Simulation summary

We ran DFT-r2SCAN on Y10FeCd3 [P63/mmc, No. 194] and found that its minimum Y–Fe interatomic distance is 2.75 Å and its minimum Y–Cd interatomic distance is 3.10 Å.

When Sr6MgZn5 [Cmmm] is calculated with DFT-r2SCAN, the unscreened Drude ħω_p is 4.11 eV, the first (lowest) plasmon energy is 9.26 eV, the plasmonic quality factor −ε1/ε2 at 633 nm is 0.54, the solar-weighted absorptance of an optically thick sample is 32 %, the T_vis of a 10 nm film is 38 % and the width of the hyperbolic region is 0.00 eV.

We ran r2SCAN+U shifted to the HSE06 gap on NaCoPO4 [Pnma] and found that its refractive index na at 589 nm is 1.71, its refractive index at 589 nm for light polarized along b is 1.70 and its nc(589 nm) is 1.72.

We ran DFT-r2SCAN on Cr2MnGeN [Pmm2, No. 25] and found that its mean Bader basin volume V_Bader of Cr is 11.0 Å3, its mean Bader basin volume V_Bader of Mn is 11.0 Å3, its mean Bader basin volume V_Bader of Ge is 21.0 Å3 and its mean Bader basin volume V_Bader of N is 9.9 Å3.